Calculations on the reaction O-Si(SiCl3)Cl2* + NH3 → O-SiCl2(NH2)* + SiHCl3 (co-reactant's ligand exchange; following O-H* + Si2Cl6 → O-Si(SiCl3)Cl2* + HCl; the grafted Si is bonded to one O of the surface; SiCl3 = trichlorosilyl) on (101) face of α-cristobalite (SiO<sub>2</sub>) bearing 4.9 single silanols (≡Si–OH) per square nanometre (A<sub>cell</sub> = 1.63 nm²) with transition-state theory on r2SCAN+rVV10 (remark: this method missed its lab check on barriers) yield a base-10 logarithm of the forward reaction rate constant (s⁻¹) from the adsorbed complex at 300 °C of 2.4 and a base-10 logarithm of the forward reaction rate constant (s⁻¹) from the adsorbed complex at 400 °C of 3.9.